reaction Ru(dmbd)(CO)3* → Ru(CH3C(CH2)C(CH2)CH2)(CO)3* + H* on Ru(10-15) precovered with 1.2 dmbd per nm², 1.69 nm² cell, dmbd: 2,3-dimethylbutadiene by r2SCAN+rVV10//rev-vdW-DF2 (remark: the same calculation in rev-vdW-DF2 missed its lab check on clean surfaces' barriers; the clean surface was searched harder than the layer; it binds differently on the clean surface) => change in apparent activation energy relative to the clean surface, both measured from the gas phase 1.08 eV
reaction Rh(EtCp)(cod)* + O* → Rh(cyclo[CH2CH2CHCHCH2CHCHCH])(EtCp)* + OH* on Rh(211) precovered with 7.9 O per nm², 1.78 nm² cell, cod: 1,5-cyclooctadiene by rev-vdW-DF2 (remark: this method missed its lab check on clean surfaces' barriers; the layer rearranges into a higher form than its reference, and a lower one may exist; it binds differently on the clean surface; the clean surface's cell may differ in width) => change in apparent activation energy relative to the clean surface, both measured from the gas phase 2.22 eV
reaction Ir(MeCp)(cod)* → Ir(MeCp)* + cod* on Ir(111) precovered with 5.0 O per nm², 1.61 nm² cell, cod: 1,5-cyclooctadiene by RPBE//rev-vdW-DF2 (remark: the barrier may be too high, as the path starts above the reactants' lowest state; DFT didn't follow the whole path; the clean surface's value is doubtful) => change in apparent activation energy relative to the clean surface, both measured from the gas phase 0.61 eV
reaction NiCp(NO)* → Ni(cyclo[CCHCHCHCH])(NO)* + H* on Ni/Si-terminated NiSi(111) precovered with 7.8 Ni per nm², 1.16 nm² cell by RPBE//rev-vdW-DF2 (remark: it binds differently on the clean surface) => change in apparent activation energy relative to the clean surface, both measured from the gas phase -1.22 eV
reaction Ni(CH2CHCH2)(Cp)* → Ni(cyclo[CCHCHCHCH])(CH2CHCH2)* + H* on Ni-terminated δ-Ni2Si(100) (axes b < a < c) precovered with 1.9 CH2CHCH2 per nm², 1.05 nm² cell by r2SCAN+rVV10//rev-vdW-DF2 (remark: the same calculation in rev-vdW-DF2 missed its lab check on clean surfaces' barriers; the barrier may be too high, as the path starts above the reactants' lowest state; it binds differently on the clean surface) => change in apparent activation energy relative to the clean surface, both measured from the gas phase 1.14 eV
reaction Si₃H₈* → SiH₃SiH₂SiH₂* + H* on Si-terminated tetragonal MoSi₂(112) precovered with 2.4 (CH₃)₃CN per nm², 1.65 nm² cell by r2SCAN+rVV10//rev-vdW-DF2 (remark: the same calculation in rev-vdW-DF2 missed its lab check on clean surfaces' barriers; the clean surface's cell may differ in width) => change in apparent activation energy relative to the clean surface, both measured from the gas phase 0.72 eV
bond cleavage in WBr₅* forming WBr₄* + Br* on Si-terminated tetragonal WSi₂(112) after preadsorption of 5.6 Br atoms nm⁻², 1.24 nm² cell by rev-vdW-DF2 (remark: this method missed its lab check on clean surfaces' barriers; the layer has a lower arrangement that the search missed; the surface itself rearranges; the layer rearranges into a lower form than its reference; it binds differently on the clean surface) => change in apparent activation energy relative to the clean surface, both measured from the gas phase 4.10 eV
reaction AlH₃(N(CH₃)₃)* → AlH₃* + N(CH₃)₃* on Mo(110) precovered with 10.7 O per nm², 1.12 nm² cell by rev-vdW-DF2 (remark: this method missed its lab check on clean surfaces' barriers; the layer has a lower arrangement that the search missed; the layer rearranges into a higher form than its reference, and a lower one may exist; the clean surface was searched harder than the layer; only an estimate, as no saddle converged; further bonds break past the saddle) => change in apparent activation energy relative to the clean surface, both measured from the gas phase 0.69 eV
bond scission in TiBr₄* yielding TiBr₃* + Br* on Al-terminated Al₃Ti(110) after adsorption of an additional 17.1 Al atoms nm⁻², 1.4 nm² cell by optB88-vdW//rev-vdW-DF2 (remark: the same calculation in rev-vdW-DF2 missed its lab check on clean surfaces' barriers; DFT didn't follow the whole path; it binds differently on the clean surface; the clean surface's value is doubtful) => change in apparent activation energy relative to the clean surface, both measured from the gas phase 1.29 eV
Al(CH₃)₃* → Al(CH₃)₂* + CH₃* on the (110) face of RhAl, Al/Rh-terminated, with 3.0 PF₃ nm⁻² preadsorbed, 1.01 nm² cell by RPBE//rev-vdW-DF2 (remark: the clean surface's value is doubtful) => change in apparent activation energy relative to the clean surface, both measured from the gas phase 0.88 eV
the reaction Nb(CH3)3Cl2* → Nb(CH3)2Cl2* + CH3* on Si-terminated NbSi2(10-12) precovered with 7.8 Cl per nm², 1.53 nm² cell by rev-vdW-DF2 (remark: this method missed its lab check on clean surfaces' barriers; the layer has a lower arrangement that the search missed; the surface itself rearranges; DFT didn't follow the whole path; it binds differently on the clean surface) => change in apparent activation energy relative to the clean surface, both measured from the gas phase 1.65 eV
the reaction SiH3CH3* → SiH2CH3* + H* on Si-terminated IrSi(011) (axes b < a < c) precovered with 4.4 PF3 per nm², 1.57 nm² cell by optB88-vdW//rev-vdW-DF2 (remark: the same calculation in rev-vdW-DF2 missed its lab check on clean surfaces' barriers; the clean surface's value is doubtful) => change in apparent activation energy relative to the clean surface, both measured from the gas phase 0.27 eV
reaction Co(acac)2* → Co(CH3C(O)CHC(CH2)O)(acac)* + H* on Si-terminated CoSi2(111) precovered with 5.4 Cl per nm², 1.49 nm² cell, acac: acetylacetonate by optB88-vdW//rev-vdW-DF2 (remark: the same calculation in rev-vdW-DF2 missed its lab check on clean surfaces' barriers; it binds differently on the clean surface) => change in apparent activation energy relative to the clean surface, both measured from the gas phase -0.39 eV
reaction Cu(dmap)2* + H* → Cu(dmap)* + Hdmap* on Al-terminated θ-CuAl2(001) precovered with 16.4 H per nm², 1.83 nm² cell, Hdmap: 1-dimethylamino-2-propanol, dmap: 1-dimethylamino-2-propoxide by RPBE//rev-vdW-DF2 (remark: the barrier may be far too high, as the path may not begin at the reactant's lowest pose; the surface itself rearranges; the layer rearranges into a higher form than its reference, and a lower one may exist; may include a further rebuilding of the surface; the clean surface was searched harder than the layer; the clean surface's cell may differ in width; the clean surface's value is doubtful) => change in apparent activation energy relative to the clean surface, both measured from the gas phase 4.06 eV
SiH₃Cl* dissociation to SiH₃* + Cl* on the Co/Si termination of CoSi(100), EtCp-precovered at 1.9 nm⁻², 1.56 nm² cell by rev-vdW-DF2 (remark: this method missed its lab check on clean surfaces' barriers; the clean surface's value is doubtful; the clean surface's cell may differ in width) => change in apparent activation energy relative to the clean surface, both measured from the gas phase -0.11 eV
dissociation of adsorbed MoOCl₄ into adsorbed MoCl₄ and O on the Cl-covered, Si-terminated Mo₃Si(110) surface (7.4 Cl nm⁻²), 1.35 nm² cell by RPBE//rev-vdW-DF2 (remark: the layer rearranges into a higher form than its reference, and a lower one may exist; it binds differently on the clean surface) => change in apparent activation energy relative to the clean surface, both measured from the gas phase 4.43 eV
decomposition of RuCl₄* to RuCl₃* + Cl* on Ru/Si-terminated RuSi(110) in the CsCl structure type, preloaded with 6.2 Cl/nm², 0.97 nm² cell by RPBE//rev-vdW-DF2 (remark: the saddle has no imaginary mode on a rigid slab; the surface itself rearranges; the layer rearranges into a higher form than its reference, and a lower one may exist; the search may have missed a lower arrangement of the layer; the top lies below the separated reactants or products) => change in apparent activation energy relative to the clean surface, both measured from the gas phase 2.68 eV
IrCl(CO)₃* → IrCl(CO)₂* + CO* on the (110) face of IrAl, Al/Ir-terminated, with 2.0 CH₃CH(CH₂)CH₃ nm⁻² preadsorbed, 1.02 nm² cell by rev-vdW-DF2 (remark: this method missed its lab check on clean surfaces' barriers; the clean surface's value is doubtful; further bonds break past the saddle) => change in apparent activation energy relative to the clean surface, both measured from the gas phase -0.21 eV
reaction RhCl(CO)2* → RhCl(CO)* + CO* on Si-terminated MnP-type RhSi(011) (axes b < a < c) precovered with 7.6 Cl per nm², 1.58 nm² cell by rev-vdW-DF2 (remark: this method missed its lab check on clean surfaces' barriers; the layer rearranges into a higher form than its reference, and a lower one may exist) => change in apparent activation energy relative to the clean surface, both measured from the gas phase 1.55 eV
reaction Ru(Me-amd)2(CO)2* → Ru(Me-amd)(CO)2* + Me-amd* on Al-terminated RuAl(100) precovered with 1.9 CH3CH(CH2)CH3 per nm², 1.61 nm² cell, Me-amd: N,N'-dimethylacetamidinate by optB88-vdW//rev-vdW-DF2 (remark: the same calculation in rev-vdW-DF2 missed its lab check on clean surfaces' barriers; the barrier may be far too high, as the path may not begin at the reactant's lowest pose; the clean surface was searched harder than the layer; DFT didn't follow the whole path; the clean surface's value is doubtful; it binds differently on the clean surface) => change in apparent activation energy relative to the clean surface, both measured from the gas phase -0.56 eV
dissociation of adsorbed SiH₂Cl₂ into adsorbed SiH₂Cl and Cl on the F-covered, Si-terminated TaSi₂(101̄2) surface (15.7 F nm⁻²), 1.53 nm² cell by RPBE//rev-vdW-DF2 (remark: the layer has a lower arrangement that the search missed; the surface itself rearranges; counts from the reactant's rearranged layer; the top may be too high, as its layer is in a higher form than the reactant's; the search may have missed a lower arrangement of the layer; may include a further rebuilding of the surface; it binds differently on the clean surface) => change in apparent activation energy relative to the clean surface, both measured from the gas phase 3.66 eV
reaction H2* → 2 H* on Al/Sc-terminated Al3Sc(111) precovered with 16.4 Al per nm², 1.16 nm² cell by rev-vdW-DF2 (remark: this method missed its lab check on clean surfaces' barriers; it binds differently on the clean surface) => change in apparent activation energy relative to the clean surface, both measured from the gas phase 0.59 eV
the reaction NiCp(NO)* → Ni(cyclo[CCHCHCHCH])(NO)* + H* on Si-terminated NiSi2(111) precovered with 15.6 Ni per nm², 1.15 nm² cell by RPBE//rev-vdW-DF2 (remark: it binds differently on the clean surface) => change in apparent activation energy relative to the clean surface, both measured from the gas phase -1.31 eV
scission of SiH₃N(CH₃)₂* into N(CH₃)₂* and SiH₃* on Si-terminated TiSi₂ (111) in the C54 structure, precovered with 13.2 F atoms per nm², 1.36 nm² cell by rev-vdW-DF2 (remark: this method missed its lab check on clean surfaces' barriers; the layer has a lower arrangement that the search missed; the barrier may be too high, as the path starts above the reactants' lowest state; the surface itself rearranges; counts from the reactant's rearranged layer; the top may be too high, as its layer is in a higher form than the reactant's; the search may have missed a lower arrangement of the layer; may include a further rebuilding of the surface; the layer is metastable; the clean surface's value is doubtful; it binds differently on the clean surface) => change in apparent activation energy relative to the clean surface, both measured from the gas phase 0.77 eV